Q: What does PBE give for a (110) slab of antifluorite Li₂Se (4.3 Å film)?
A: The EA is 2.03 eV.

Task: estimate the r²SCAN+rVV10 result for an ultrathin sheet of PtS₂Se₂Sn [No. 12] (2 layers).
Answer: EA 5.07 eV

Q: What does r²SCAN+rVV10 give for the (11-20) surface of NaMoSO [R3m] (6.1 Å film)?
A: The EA is 2.94 eV.

Task: estimate the HSE06 result for an ultrathin sheet of Pt₃S₅Se (remark: doubtful).
Answer: EA 4.50 eV